Ru6Sc5Si in Immm was studied in r²SCAN, where its bulk modulus equals 167 GPa.
Within r²SCAN, IrCaSi in P4/nmm is found to have a bulk modulus of 81 GPa.
Sr3Ir4In4 in I-43m was studied in r²SCAN, where its bulk modulus equals 92 GPa.
Within r2SCAN+U, TiO in P-62m is found to have a bulk modulus of 191 GPa.
RuCo2Hf3 in P4/mmm was studied in r²SCAN, where its bulk modulus equals 169 GPa.
GaSc4SiO in Cmcm was studied in r²SCAN, where its bulk modulus equals 100 GPa.
Within r²SCAN, GaPdBa in P213 is found to have a bulk modulus of 49 GPa.
CsHf2(AsO4)3 in R-3c was studied in r²SCAN, where its bulk modulus equals 94 GPa.
Within r²SCAN, Na2Sb2(C2O4)F6 in C2/c is found to have a bulk modulus of 28 GPa.
Within r²SCAN, Al4ZnNi2Hf in I4/mmm is found to have a bulk modulus of 133 GPa.
Within r²SCAN, Al2NiHf3C in Fd-3m is found to have a bulk modulus of 166 GPa.
Within r²SCAN, CoMnScC2 in I-4m2 is found to have a bulk modulus of 167 GPa.